interstitial B at the (011) twin boundary in MnP-type NiSi, 1.51 solute atoms per nm² by r²SCAN (remark: not checked against measurements) => segregation energy from the same sort of site in bulk NiSi (negative if bound) at the most stable site -0.50 eV